Calculated properties

At the r²SCAN level, TaWVC3 (R3) shows a resistivity times mean free path, ρλ (along c) of 10.91 10⁻¹⁶ Ω m².
According to PBEsol, In5P4Sb (Cm) has a volume of 27 Å³ per atom.
At the r²SCAN level, cesium calcium magnesium sulfide (Cs<sub>2</sub>CaMg<sub>2</sub>S<sub>4</sub>) (C2/m, monoclinic) (remark: doubtful) shows a hole mass (harmonic mean over directions) of 2.175 m_e.
At the PET-MAD-S 1.6 (machine-learned potential) level, the Mg-Sc-Cu compound MgSc<sub>3</sub>Cu<sub>2</sub> (P4/mmm, tetragonal) (remark: without LO-TO splitting) shows a top optical phonon of 252 cm⁻¹.